formula; symmetry; method; result
Ti2Au2Cd5; I4/mmm, tetragonal; DFT (PBE); "spin polarization of the current (negative for minority spin) 0.0 %; largest minus smallest principal plasma frequency 2.45 eV"
ScFePtGa7; I4mm, tetragonal; r2SCAN meta-GGA; "spin polarization of the current (negative for minority spin) 0.0 %; ħω_p (minimum over directions) 2.94 eV; largest principal value of the plasma frequency tensor 3.36 eV; ρ × λ 21.3 10⁻¹⁶ Ω m²; ρ × λ (best axis) 19.1 10⁻¹⁶ Ω m²; resistivity times electron mean free path along the axis where the product is largest 27.8 10⁻¹⁶ Ω m²"
Th7In9; Amm2, orthorhombic; DFT (PBE); spin polarization of the current (negative for minority spin) 0.0 %
Cu4TeS3; P-43m; r2SCAN+rVV10; "spin polarization of the current (negative for minority spin) 0.0 %; RMS Fermi velocity v_F,rms 4.42 10⁵ m/s; ħω_p (minimum over directions) 3.73 eV; ρ × λ 17.5 10⁻¹⁶ Ω m²; ρ × λ (best axis) 17.5 10⁻¹⁶ Ω m²; resistivity times electron mean free path along the axis where the product is largest 17.5 10⁻¹⁶ Ω m²"
InTa2S4; R-3m, rhombohedral; r2SCAN+rVV10; "spin polarization of the current (negative for minority spin) 0.0 %; RMS Fermi velocity v_F,rms 4.29 10⁵ m/s; ħω_p (minimum over directions) 0.85 eV; ρ × λ 19.7 10⁻¹⁶ Ω m²; ρ × λ (best axis) 13.5 10⁻¹⁶ Ω m²; resistivity times electron mean free path along the axis where the product is largest 238.1 10⁻¹⁶ Ω m²"
La2Pd6B; P4/mmm; r2SCAN meta-GGA; "spin polarization of the current (negative for minority spin) 0.0 %; ħω_p (minimum over directions) 1.89 eV; largest principal value of the plasma frequency tensor 3.85 eV; ρ × λ 19.9 10⁻¹⁶ Ω m²; ρ × λ (best axis) 14.8 10⁻¹⁶ Ω m²; resistivity times electron mean free path along the axis where the product is largest 62.2 10⁻¹⁶ Ω m²"
Mn3SnH; Pm-3m, cubic; r2SCAN meta-GGA; "spin polarization of the current (negative for minority spin) 0.0 %; ħω_p (minimum over directions) 3.14 eV; largest principal value of the plasma frequency tensor 3.14 eV; ρ × λ 21.5 10⁻¹⁶ Ω m²; ρ × λ (best axis) 21.5 10⁻¹⁶ Ω m²; resistivity times electron mean free path along the axis where the product is largest 21.5 10⁻¹⁶ Ω m²"
Hf3Ir; I-42m, tetragonal; r2SCAN meta-GGA; "spin polarization of the current (negative for minority spin) -2 %; ħω_p (minimum over directions) 1.50 eV; largest principal value of the plasma frequency tensor 2.16 eV; ρ × λ 27.1 10⁻¹⁶ Ω m²; ρ × λ (best axis) 18.5 10⁻¹⁶ Ω m²; resistivity times electron mean free path along the axis where the product is largest 35.5 10⁻¹⁶ Ω m²"
Heusler MgNi2Sb; -; r2SCAN meta-GGA; "spin polarization of the current (negative for minority spin) 0.0 %; ħω_p (minimum over directions) 5.80 eV; largest principal value of the plasma frequency tensor 5.80 eV; ρ × λ 10.1 10⁻¹⁶ Ω m²; ρ × λ (best axis) 10.1 10⁻¹⁶ Ω m²; resistivity times electron mean free path along the axis where the product is largest 10.1 10⁻¹⁶ Ω m²"
ordered Ta0.5Nb0.5B2; Pmmm, orthorhombic; r2SCAN meta-GGA; "spin polarization of the current (negative for minority spin) 0.0 %; ħω_p (minimum over directions) 8.15 eV; largest principal value of the plasma frequency tensor 8.59 eV; ρ × λ 6.5 10⁻¹⁶ Ω m²; ρ × λ (best axis) 6.3 10⁻¹⁶ Ω m²; resistivity times electron mean free path along the axis where the product is largest 6.7 10⁻¹⁶ Ω m²"
NaYSi2; Amm2, orthorhombic; r2SCAN meta-GGA; spin polarization of the current (negative for minority spin) 0.0 %
ordered YCI0.75Br0.25; Cm, monoclinic; r2SCAN+rVV10; "spin polarization of the current (negative for minority spin) 0.0 %; RMS Fermi velocity v_F,rms 5.14 10⁵ m/s; ħω_p (minimum over directions) 0.39 eV; ρ × λ 30.2 10⁻¹⁶ Ω m²; ρ × λ (best axis) 15.7 10⁻¹⁶ Ω m²; resistivity times electron mean free path along the axis where the product is largest 867.1 10⁻¹⁶ Ω m²"
BiWO3; Pm-3m, cubic; DFT (PBEsol); spin polarization of the current (negative for minority spin) 0.0 %
ZrFeP; Pnma, orthorhombic; r2SCAN meta-GGA; "spin polarization of the current (negative for minority spin) 0.0 %; ħω_p (minimum over directions) 1.78 eV; largest principal value of the plasma frequency tensor 2.06 eV; ρ × λ 31.9 10⁻¹⁶ Ω m²; ρ × λ (best axis) 29.4 10⁻¹⁶ Ω m²; resistivity times electron mean free path along the axis where the product is largest 37.6 10⁻¹⁶ Ω m²"
Ti2In5; P4/mbm, tetragonal; r2SCAN+rVV10; "spin polarization of the current (negative for minority spin) 0.0 %; RMS Fermi velocity v_F,rms 3.32 10⁵ m/s; ħω_p (minimum over directions) 1.79 eV; ρ × λ 35.2 10⁻¹⁶ Ω m²; ρ × λ (best axis) 21.7 10⁻¹⁶ Ω m²; resistivity times electron mean free path along the axis where the product is largest 51.0 10⁻¹⁶ Ω m²"
YCuAs2; P4/nmm, tetragonal; r2SCAN+rVV10; "spin polarization of the current (negative for minority spin) 0.0 %; RMS Fermi velocity v_F,rms 11.10 10⁵ m/s; ħω_p (minimum over directions) 1.23 eV; ρ × λ 20.4 10⁻¹⁶ Ω m²; ρ × λ (best axis) 14.0 10⁻¹⁶ Ω m²; resistivity times electron mean free path along the axis where the product is largest 287.8 10⁻¹⁶ Ω m²"
Sc6ReSb2; P-62m, hexagonal; DFT (PBE); "spin polarization of the current (negative for minority spin) 0.0 %; plasma frequency anisotropy ω_p,max/ω_p,min 1.19"
Zr3Fe; C2/m, monoclinic; r2SCAN meta-GGA; "spin polarization of the current (negative for minority spin) 0.0 %; ħω_p (minimum over directions) 1.49 eV; largest principal value of the plasma frequency tensor 3.43 eV; ρ × λ 20.7 10⁻¹⁶ Ω m²; ρ × λ (best axis) 10.8 10⁻¹⁶ Ω m²; resistivity times electron mean free path along the axis where the product is largest 42.6 10⁻¹⁶ Ω m²"
BaSr2Ge2N2; P2_1/m, monoclinic; r2SCAN+rVV10; "spin polarization of the current (negative for minority spin) 0.0 %; RMS Fermi velocity v_F,rms 4.94 10⁵ m/s; ħω_p (minimum over directions) 0.36 eV; ρ × λ 52.6 10⁻¹⁶ Ω m²; ρ × λ (best axis) 18.2 10⁻¹⁶ Ω m²; maximum plasma frequency 3.65 eV"
NiCuBe2; Fm-3m, cubic; r2SCAN meta-GGA; "spin polarization of the current (negative for minority spin) 0.0 %; ħω_p (minimum over directions) 8.55 eV; largest principal value of the plasma frequency tensor 8.55 eV; average resistivity–mean free path product 5.8 10⁻¹⁶ Ω m²; ρ × λ (best axis) 5.8 10⁻¹⁶ Ω m²; resistivity times electron mean free path along the axis where the product is largest 5.8 10⁻¹⁶ Ω m²"
PtTaTe5; Cmcm, orthorhombic; r2SCAN+rVV10; "spin polarization of the current (negative for minority spin) 0.0 %; RMS Fermi velocity v_F,rms 7.27 10⁵ m/s; ħω_p (minimum over directions) 0.92 eV; ρ × λ 40.2 10⁻¹⁶ Ω m²; ρ × λ (best axis) 22.9 10⁻¹⁶ Ω m²; resistivity times electron mean free path along the axis where the product is largest 293.5 10⁻¹⁶ Ω m²"
Lu3Ni4Ir2B3; C2, monoclinic; DFT (PBE); spin polarization of the current (negative for minority spin) 0.0 %
CaAl2Si2; P-3m1; r2SCAN meta-GGA; spin polarization of the current (negative for minority spin) 0.0 %
Sc2FeH2; I4/mmm; r2SCAN meta-GGA; "spin polarization of the current (negative for minority spin) 0.0 %; ħω_p (minimum over directions) 0.79 eV; largest principal value of the plasma frequency tensor 4.20 eV; ρ × λ 13.2 10⁻¹⁶ Ω m²; ρ × λ (best axis) 9.0 10⁻¹⁶ Ω m²; resistivity times electron mean free path along the axis where the product is largest 161.4 10⁻¹⁶ Ω m²"